Calculated properties

## a-InGaZnO4 at a low density of 4.75 g/cm³, O atom (bonded to 2 In, 1 Ga and 1 Zn; to 2 In and 1 Ga without the defect; 3.32 Å from the defect) at an O vacancy (charge 0; the missing O was bonded to 2 In and 1 Ga; nearest metals In at 1.5 Å, Ga at 1.9 Å, Zn at 3.0 Å, In at 3.1 Å and Ga at 3.4 Å)
HSE06 on r2SCAN geometries results
remark: such values missed their lab check; a learned potential made the glass; includes a lasting rearrangement of the glass
quadrupole coupling C_Q of ¹⁷O: 3.67 MHz